Computed values

Crystal, Case, Theory, Remark, Dopant energy at the interface minus that in bulk C49-TiSi2 [eV], Change in n-type Schottky barrier height (doped − undoped) [eV]
Pt in place of Ti at the interface of C49-TiSi2(131) on Si(111), 1.3×10¹⁴ per cm², DFT (r2SCAN), another sort of site lies lower; an idealized interface; this method failed its lab check, -2.33, -0.15